crystal, space group, system, functional, remark, result
4-layer stack of BN in Ab Ca Bc Cb stacking, -, "stacking order: bottom → top, anions: uppercase", optB86b-vdW, not checked against measurements, lattice constant (fixed at the monolayer value) 2.510 Å; Eb per interface 25.28 meV/Å^2; electrostatic potential of the top vacuum region relative to the bottom one -289.2 mV; out-of-plane 2D polarisation (positive upwards) -2.561 pC/m
"dissociative attachment of a free electron to CHFI₂ (gas phase, products CHI₂⁻ and F)", -, -, B2GP-PLYP-D3(BJ)//ωB97X-D3(BJ), not checked against measurements, thermochemical reaction threshold ΔE(0 K) 2.52 eV
"β-Si₃N₄ (0001) surface with NH₂ and NH densities of 6.0 and 6.0 nm⁻², respectively", -, "reaction N-SiH2Cl* + N2H4 → N-SiH2(NHNH2)* + HCl (co-reactant's ligand exchange; following N-H* + SiH2Cl2 → N-SiH2Cl* + HCl; the grafted Si is bonded to one NH of the surface), A = 1.50 nm² per surface cell", transition-state theory on ωB97M-V//r²SCAN+rVV10, r2SCAN+rVV10 missed its lab check on barriers; the products lie above the transition state, "log₁₀ of the rate of crossing the barrier from the gas, per free site, in s⁻¹, at p = 1 Torr and T = 100 °C -2.3; log₁₀ of the rate of crossing the barrier from the gas, per free site, in s⁻¹, at p = 1 Torr and T = 200 °C -1.7; log₁₀ of the rate of crossing the barrier from the gas, per free site, in s⁻¹, at p = 1 Torr and T = 300 °C -1.4; log₁₀ of the rate of crossing the barrier from the gas, per free site, in s⁻¹, at p = 1 Torr and T = 400 °C -1.1; log10 k (s⁻¹) for barrier crossing from the adsorbed state, 100 °C 3.4; log10 k (s⁻¹) for barrier crossing from the adsorbed state, 200 °C 5.0"
"InGaZnO₄ (amorphous, low density, 5.24 g/cm³)", -, "In atom (bonded to 5 O; 3.40 Å from the defect) at an O vacancy holding one H (charge +1; as H on metal; the missing O was bonded to 2 In and 1 Ga; nearest metals Ga at 1.8 Å, In at 2.3 Å, In at 2.4 Å, Ga at 3.3 Å and In at 3.4 Å)", DFT-r2SCAN, "not checked against measurements; a learned potential made the glass; without the cell's charged background, about 0.2 eV higher per unit of positive charge; with the core hole its sign may differ", "initial-state contribution to the In 1s binding energy shift from the average over In atoms in the defect-free film 0.44 eV; In 1s binding energy shift in the initial-state approximation, relative to the same atom without the defect 0.16 eV"
clean wurtzite ZnO(101̄0) surface, -, "ligand transfer O* + COF2 → O-COF* + F*, which hands F to a top Zn atom (originally bonded to 3 O), surface area of 1.34 nm² per cell", HSE06-D3(BJ)//r²SCAN+rVV10, not checked against measurements, "Ea from the adsorbed state 0.25 eV; transition-state energy relative to the separated reactants -1.16 eV; reverse activation barrier, Ea,rev 1.09 eV"
clean monoclinic HfO₂(001), -, "ordered monolayer of the amine C4H11N (R-NH2 → RNH2*, R = butyl)", rev-vdW-DF2, "this kind of calculation missed its lab check; at one density or more, includes a rearrangement of the surface", "optimal packing density in terms of energy per molecule, comparing 2.53 and 3.79 2.53 molecules/nm²"
CH₃/Cu(111), -, in-plane cell area 0.9 nm², rev-vdW-DF2, -, work function Φ at 1.1 nm⁻² 4.67 eV; average Bader charge per adsorbate at a coverage of 1.1 nm⁻² -0.30 e; work function Φ at 3.3 nm⁻² 4.18 eV; average Bader charge per adsorbate at a coverage of 3.3 nm⁻² -0.32 e; work function Φ at 4.4 nm⁻² 4.01 eV; average Bader charge per adsorbate at a coverage of 4.4 nm⁻² -0.33 e
In2O3 (Ia-3) with Hf on 6.25% of the In sites (1.9×10²¹ cm⁻³), -, "periodic array of neutral dopants, site beside 6 O, at the undoped r2SCAN lattice, site symmetry 2, no spin-orbit coupling", HSE06 on r²SCAN geometries, "this method missed its lab check; another form is close in energy, and other methods may prefer it", calculated Eg(charged) − Eg(neutral) for the undoped host with as many extra electrons in jellium -0.203 eV; blue shift of the absorption edge of the undoped host at the same electron concentration in jellium 1.597 eV; electron optical mass in the jellium-doped pure host at equal carrier density 0.428 m_0; bare plasma energy of the jellium-doped host at the same electron density 2.48 eV
NH₃-assisted hydrolysis of the Si–C bond in Si(OSiH₃)₃-CH₃ (a low-k organosilicate cluster model) in aqueous solution, -, "3 additional explicit H₂O, etchant at 1 mol L⁻¹, associative reaction path", ωB97M-V/C-PCM//B3LYP-D4, this method missed its lab check, "ΔG(separated reactants → reactant complex) at 25 °C 45.4 kJ mol⁻¹; activation free energy ΔG‡ from the isolated reactants to TS1 at 25 °C (H transfer with formation of the Si-O bond) 76.1 kJ mol⁻¹; ΔGIM relative to the sum of the isolated reactants (adduct intermediate, T = 25 °C) 61.6 kJ mol⁻¹; G(TS2) − ΣG(isolated reactants) for Si–C bond breaking with H transfer at 25 °C 175.6 kJ mol⁻¹; product-complex free energy at 25 °C, referenced to the free reactants -65.0 kJ mol⁻¹"
an isolated pair of neutral Be and Mg atoms, -, "lowest electronic state found, classical scattering by the repulsive part of the potential, by centre-of-mass energy", scalar-relativistic CCSD(T), "not checked against measurements; less sure, as one determinant describes the pair poorly", momentum transfer cross-section σmt at a collision energy of 100 eV 1.47 Å²; momentum transfer cross-section σmt at a collision energy of 300 eV 0.703 Å²; momentum transfer cross-section σmt at a collision energy of 1000 eV 0.245 Å²; momentum transfer cross-section σmt at a collision energy of 3000 eV 0.0763 Å²
one H atom on free-standing pristine monolayer h-BN, -, at the transition state for passing through, RPBE-D3(0) on r²SCAN+rVV10 geometries, bonds of the sheet break open, total magnetization 1 Bohr magnetons
amorphous InGaZnO_x (In/Ga/Zn molar ratio 2/1/1), -, "In atom (bonded to 5 O; to 4 O without the defect; 2.53 Å from the defect) at interstitial H (charge -1; as a hydroxyl; nearest metals In at 2.5 Å, In at 2.7 Å, Zn at 2.7 Å, In at 2.8 Å and Ga at 3.0 Å)", DFT-r2SCAN, "not checked against measurements; a learned potential made the glass; metals trap two of the electrons, and in HSE06 such forms are almost never as stable as charge +1; includes a lasting rearrangement of the glass; without the cell's charged background, about 0.2 eV higher per unit of positive charge; with the core hole its sign may differ", "initial-state contribution to the In 1s binding energy shift from the average over In atoms in the defect-free film 0.31 eV; In 1s binding energy shift in the initial-state approximation, relative to the same atom without the defect 0.19 eV"
gaseous OsCp2, -, name: bis(cyclopentadienyl)osmium, binary-encounter-Bethe (BEB) theory on Hartree-Fock orbitals with an ωB97M-V threshold, not checked against measurements; Hartree-Fock's electronic state may differ from DFT's, total electron ionization cross section at 50 eV 28.1 Å²; total electron ionization cross section at 70 eV 29.3 Å²; total electron ionization cross section at 100 eV 28.2 Å²; total electron ionization cross section at 200 eV 22.2 Å²; total electron ionization cross section at 500 eV 13.0 Å²; total electron ionization cross section at 1000 eV 7.86 Å²
gas-phase dissociative ionization e⁻ + GaF3(thf) → GaF3⁺ + THF + 2 e⁻, -, thf: tetrahydrofuran, PBE0-D3(BJ)//ωB97X-D3(BJ), not checked against measurements, thermochemical reaction threshold ΔE(0 K) 15.02 eV
"loss of one H atom from adsorbed CCHCHCHO to the Mo(321) surface, leaving CCHCCHO* and H*", -, -, harmonic transition-state theory on rev-vdW-DF2, this method missed its lab check on barriers, "log₁₀ of the forward rate constant kf (s⁻¹) at 200 °C 9.0; log₁₀ of the forward rate constant kf (s⁻¹) at 300 °C 9.8; log₁₀ of the forward rate constant kf (s⁻¹) at 400 °C 10.3; log₁₀(k_−1/s⁻¹), reverse step, per site with θ = 1 for each reacting adsorbate, T = 300 °C 4.7"
TS2 for Si–N bond cleavage in Si(NH₂)₃–NH₂ (silicon nitride cluster model) by H₂PO₄⁻ in water, -, "3 further explicit waters, etchant at 1 mol/L, associative path; at this point: Si-N breaks", B3LYP-D4/C-PCM, -, Si(central)–N(leaving) bond length 2.736 Å; imaginary frequency (absolute value) 97 1/cm
two-atom system of uncharged Be and Ag in free space, -, "different orbitals for different spins, lowest state found", scalar-relativistic r²SCAN, -, difference between the numbers of majority- and minority-spin electrons at 0.9 Å 1; difference between the numbers of majority- and minority-spin electrons at 1 Å 1; difference between the numbers of majority- and minority-spin electrons at 1.1 Å 1; difference between the numbers of majority- and minority-spin electrons at 1.2 Å 1; difference between the numbers of majority- and minority-spin electrons at 1.3 Å 1; difference between the numbers of majority- and minority-spin electrons at 1.4 Å 1
surface dissociation step Al(C₂H₅)₂F* + * → Al(C₂H₅)₂* + F* on Al/Ni-terminated NiAl(110), -, -, rev-vdW-DF2, -, "r(Al···F) of the scissile bond in the transition structure 2.98 Å; absolute value of the transition-state imaginary frequency, frozen slab 47 1/cm; q_ads(TS), net Bader charge -0.36 e; ΔE_ZPE‡ for the forward reaction -0.02 eV"
Ti2N, P42/mnm, "interstitial C, most stable site, C takes a site of N and pushes that atom out, C next to 6 Ti, host N displaced off the lattice sites", DFT-r2SCAN, -, ħω_min of the three C normal modes (frozen host) 68 meV; energy quantum of the second-highest of the three localised carbon vibrations with the host held fixed 77 meV; highest vibrational mode energy ħω of C (host atoms fixed) 82 meV
antipolar Pbca Hf₀.₅Zr₀.₅O₂ co-doped with 6.25% Y and 3.12% Ti on the cation sublattice and charge-compensated by 1.56% vacancies on the O sublattice, -, "zero external stress, random alloy modelled by one Zr₁₅Hf₁₄Y₂TiO₆₃ SQS", r²SCAN+rVV10, -, volume per cation site 33.51 Å3
alpha-aluminum oxide, R3̄c, "hydrogen–vacancy complex (Hᵢ–V_O), charge -3, atom: O with 3 Al at 1.75 to 1.84 Å, 2.9 Å from the defect", r²SCAN ΔSCF, such values missed their lab check, O 1s BE shift vs. pristine crystal -2.42 eV; initial-state term of ΔEB(O 1s) (defective minus perfect crystal) -2.21 eV; final-state contribution to the O 1s core-level shift relative to the perfect crystal -0.21 eV
amorphous SiO2 with 4.1 OH per nm², -, "full inhibitor layer of isopropanol (bound by iPrOH → C3H7O* + H*, opening a bond of the surface), 1.45 nm² cell, 1.4 molecules per nm²", r²SCAN+rVV10, one more molecule would fit; one patch of a glass that a learned potential made; sensitive to the site; the layer with a gap isn't in its best packing; the slab has a lower form; this layer may not form, maximum pinhole diameter after loss of the most weakly bound molecule 10.6 Å
tantalum metal (Ta), Im3̄m, "bound vacancy–carbon pair, nearest neighbors of C: 6 Ta", DFT-r2SCAN, -, d_min(C-Ta) 2.08 Å; shortest distance from C to the ideal lattice position of a remaining Ta atom 1.56 Å; shortest C–V_Ta distance 4.0 Å
Ti–O bond-breaking step in the wet etching of TiO₂ (modeled by the Ti(OH)₃-OTi(OH)₃ cluster) by aqueous HO₂⁻ with retention of the etchant's O–O bond, -, "with 3 extra explicit water molecules and 1 M etchant, route where the new group first attaches to the metal", ωB97M-V/C-PCM//B3LYP-D4, "this method missed its lab check; the change with temperature is unreliable; the metal has fewer neighbors than in many solids, so may react far more easily than its film; the metal may hold too few waters; ωB97M-V's barriers on metals are below measured ones; forms with a further bridge, which can be much lower, were left out", log10 of the reaction rate per bond in 1/s from the Eyring equation at 80 °C with 1 M etchant 5.3